DFT results

compound  symmetry  system  functional  computed gap between the highest occupied and lowest unoccupied levels [eV]
triclinic As4 Ga3 In5 Sb4  #1  neutral arsenic vacancy (V_As) (site 3 of 4), 32-atom cell  DFT-PBEsol  0.000
trigonal Al3 As2 B3 P4  #156  neutral boron vacancy (V_B) (next to 4 P), 48-atom cell  DFT-PBEsol  0.000
K2NiF4-type Ca2SiO4  I4/mmm  V substituting for Si, 1 in 9  DFT-PBEsol  0.160
trigonal Ge9 Si1 Sn2  #156  -  DFT-PBEsol  0.000